Simulation summary

cleavage of the SO2–F bond in gas-phase SO2F was studied in ωB97M-V//ωB97X-D3(BJ) (remark: not checked against measurements), where its D_0 equals 1.78 eV.
the gas-phase dissociation As(vinyl) → As + C2H3 was studied in ωB97M-V//ωB97X-D3(BJ) (remark: not checked against measurements), where its D_0 equals 2.88 eV.
the gas-phase dissociation GaMe2(NEt2) → GaMe(NEt2) + CH3 was studied in ωB97M-V//ωB97X-D3(BJ) (remark: not checked against measurements), where its D_0 equals 3.31 eV.
the gas-phase dissociation RhCl(CO)3 → Rh(CO)3 + Cl was studied in B2GP-PLYP-D3(BJ)//ωB97X-D3(BJ) (remark: not checked against measurements), where its D_0 equals 3.59 eV.
Within ωB97M-V//ωB97X-D3(BJ), cleavage of the SnH(NH2)2–H bond in gas-phase SnH2(NH2)2 (remark: not checked against measurements) is found to have a D_0 of 3.05 eV.
Within B2GP-PLYP-D3(BJ)//ωB97X-D3(BJ), the gas-phase dissociation SiEt3 → SiEt2 + C2H5 (remark: not checked against measurements) is found to have a D_0 of 2.52 eV.
the gas-phase dissociation WF2Cl → WF2 + Cl was studied in CCSD(T)//ωB97X-D3(BJ) (remark: not checked against measurements; a ground state's spin is unsure), where its D_0 equals 3.89 eV.
Within ωB97M-V//ωB97X-D3(BJ), the gas-phase dissociation RhCp(CO)(PMe3) → RhCp(PMe3) + CO (remark: not checked against measurements; far from the other functionals; a ground state's spin is unsure) is found to have a D_0 of 2.34 eV.
the gas-phase dissociation GaH2Br → GaHBr + H was studied in B2GP-PLYP-D3(BJ)//ωB97X-D3(BJ) (remark: not checked against measurements), where its D_0 equals 3.21 eV.
cleavage of the InCl–O bond in gas-phase InOCl was studied in CCSD(T)//ωB97X-D3(BJ) (remark: not checked against measurements), where its D_0 equals 2.23 eV.
cleavage of the POCl2–Cl bond in gas-phase POCl3 was studied in CCSD(T)//ωB97X-D3(BJ) (remark: not checked against measurements), where its D_0 equals 3.67 eV.
the loss of OAc from SnCl3(OAc) to give SnCl3 in the gas phase was studied in PBE0-D3(BJ)//ωB97X-D3(BJ) (remark: not checked against measurements), where its D_0 equals 3.37 eV.
Within PBE0-D3(BJ)//ωB97X-D3(BJ), cleavage of the SnFCl–F bond in gas-phase SnF2Cl (remark: not checked against measurements) is found to have a D_0 of 2.72 eV.
Within B2GP-PLYP-D3(BJ)//ωB97X-D3(BJ), the gas-phase dissociation HfCl2(NEtMe) → HfCl2 + NEtMe (remark: not checked against measurements; spin-contaminated) is found to have a D_0 of 4.19 eV.
Within B2GP-PLYP-D3(BJ)//ωB97X-D3(BJ), cleavage of the PbCl2–O bond in gas-phase PbOCl2 (remark: not checked against measurements) is found to have a D_0 of 0.84 eV.
Within r2SCAN-D4//ωB97X-D3(BJ), cleavage of the TaF3(NCO)–F bond in gas-phase TaF4(NCO) (remark: not checked against measurements) is found to have a D_0 of 6.04 eV.
Within CCSD(T)//ωB97X-D3(BJ), the unimolecular gas-phase decomposition of Se(CF3) to Se + CF3 (remark: not checked against measurements) is found to have a D_0 of 2.58 eV.
Within B2GP-PLYP-D3(BJ)//ωB97X-D3(BJ), the gas-phase atomization of WH to W + H (remark: not checked against measurements; a ground state's spin is unsure) is found to have a D_0 of 2.85 eV.
Within B2GP-PLYP-D3(BJ)//ωB97X-D3(BJ), the gas-phase dissociation Rh(CO)(CNMe) → Rh(CNMe) + CO (CNMe: methyl isocyanide) (remark: not checked against measurements) is found to have a D_0 of 1.95 eV.
Within r2SCAN-D4//ωB97X-D3(BJ), the gas-phase dissociation MoCl4(OMe) → MoCl4 + OCH3 (remark: not checked against measurements) is found to have a D_0 of 2.27 eV.
Within CCSD(T)//ωB97X-D3(BJ), the gas-phase dissociation TeMe2 → TeMe + CH3 (remark: not checked against measurements) is found to have a D_0 of 2.19 eV.
the gas-phase dissociation MoH(CO)2 → Mo(CO)2 + H was studied in PBE0-D3(BJ)//ωB97X-D3(BJ) (remark: not checked against measurements; a ground state's spin is unsure), where its D_0 equals 2.70 eV.
Within ωB97M-V//ωB97X-D3(BJ), the gas-phase dissociation InHMe2 → InHMe + CH3 (remark: not checked against measurements) is found to have a D_0 of 2.75 eV.
the gas-phase dissociation SiHI2 → SiHI + I was studied in r2SCAN-D4//ωB97X-D3(BJ) (remark: not checked against measurements), where its D_0 equals 2.22 eV.
cleavage of the W(OH)2–O bond in gas-phase WO(OH)2 was studied in r2SCAN-D4//ωB97X-D3(BJ) (remark: not checked against measurements; a ground state's spin is unsure), where its D_0 equals 8.01 eV.
Within PBE0-D3(BJ)//ωB97X-D3(BJ), cleavage of the RuH(CO)3–H bond in gas-phase RuH2(CO)3 (remark: not checked against measurements) is found to have a D_0 of 2.80 eV.
the gas-phase dissociation AsH2(NHtBu) → AsH(NHtBu) + H was studied in B2GP-PLYP-D3(BJ)//ωB97X-D3(BJ) (remark: not checked against measurements), where its D_0 equals 2.75 eV.
the gas-phase dissociation InMe2(SiMe3) → InMe2 + SiMe3 was studied in ωB97M-V//ωB97X-D3(BJ) (remark: not checked against measurements), where its D_0 equals 2.71 eV.
the gas-phase dissociation AlMe2(PH3) → AlMe(PH3) + CH3 was studied in r2SCAN-D4//ωB97X-D3(BJ) (remark: not checked against measurements), where its D_0 equals 2.37 eV.
the gas-phase dissociation RuHCl3 → RuHCl2 + Cl was studied in PBE0-D3(BJ)//ωB97X-D3(BJ) (remark: not checked against measurements; a ground state's spin is unsure), where its D_0 equals 2.42 eV.
the gas-phase dissociation MoCl4(NCMe)2 → MoCl3(NCMe)2 + Cl (NCMe: acetonitrile) was studied in PBE0-D3(BJ)//ωB97X-D3(BJ) (remark: not checked against measurements), where its D_0 equals 2.89 eV.
the gas-phase dissociation AlCl(NMe3) → Al(NMe3) + Cl was studied in r2SCAN-D4//ωB97X-D3(BJ) (remark: not checked against measurements), where its D_0 equals 5.11 eV.